Calculated properties

At the GLLB-SC level, Ca2PBr (space group R-3m) shows an orientationally averaged effective hole mass (harmonic average) of 0.827 m₀.
At the optB86b-vdW level, Ag4Au4SeS3 (space group Cm) (remark: doubtful) shows an orientationally averaged effective hole mass (harmonic average) of 0.280 m₀.
At the r²SCAN+D3(BJ) level, SbOCl₂Br (space group C2/m, No. 12) (remark: doubtful) shows an orientationally averaged effective hole mass (harmonic average) of 2.058 m₀.
According to DFT-r2SCAN, Y₂Ga₃N₅ (space group Imm2, No. 44) has an orientationally averaged effective hole mass (harmonic average) of 0.862 m₀, a modulus of rigidity (Hill average) of 76.66 GPa, a VRH Young's modulus of 195.9 GPa, a Poisson's ratio (Voigt–Reuss–Hill average) of 0.278 and a longitudinal sound velocity v_l (polycrystalline) of 6.486 km/s.